Bi1 Hf1 Sc1 (No. 129) / WC / density of states N(E) averaged over approximately EF ± 0.2 eV 0.858 states/eV per atom
Co2 Fe3 Pt1 (No. 164) / AM05 / density of states N(E) averaged over approximately EF ± 0.2 eV 1.171 states/eV per atom / spin polarization ratio near the Fermi energy -73.41 % / max. atomic spin moment ms 2.875 μB
C3 Si2 Zr5 (No. 166), fixed Zr5Ga2C3 cell / PBEsol (remark: doubtful) / density of states N(E) averaged over approximately EF ± 0.2 eV 0.295 states/eV per atom
Co1 Ir1 Rh1 V1 (No. 47), biaxially strained by +0.8% in the (001) plane / r2SCAN / density of states N(E) averaged over approximately EF ± 0.2 eV 0.558 states/eV per atom / average band velocity magnitude at EF 4.314 10⁵ m/s / E_strain 2.611 meV per atom / avg. in-plane stress (+ = tension) 4.019 GPa